The band of the O-H stretch of OH bonded to Si (2 modes per cell) at the reacting site before the step O-H* + Hf(NEtMe)4 → O-Hf(NEtMe)3* + HNEtMe on α-cristobalite SiO2(101) with 4.9 single silanols per nm² (1.6 nm² cell) was studied in r2SCAN+rVV10 (remark: such values missed their lab check in r2SCAN+rVV10), where its harmonic wavenumber (intensity-weighted mean) equals 3773 cm-1, its anharmonic wavenumber (Morse estimate) equals 3582 cm-1 and its harmonic wavenumber with D in place of H equals 2747 cm-1.
Within rev-vdW-DF2, MoO₂(CH₃)I on Mo(321) (remark: some starts fell apart, so it may be short-lived) is found to have a net Bader charge on the adsorbate of -2.10 e, a work function change on adsorption (one adsorbate per 1.11 nm²) of -0.06 eV and a highest harmonic wavenumber of the adsorbate of 2995 cm-1.